- ordered Ga$_{0.5}$Al$_{1.5}$NP (Pm), +4.5% uniaxial deformation along [001], cell otherwise fixed: MACE-MPA-0 (machine-learned potential) energy relative to the unstrained cell 16.88 meV/atom, uniaxial stress, positive in tension 7.635 GPa
- D019 Fe$_{3}$Sn, +5.4% [11$\bar{2}$0]/[0001] shear strain: SevenNet-0 (machine-learned potential) energy relative to the unstrained cell 4.125 meV/atom, shear stress 1.722 GPa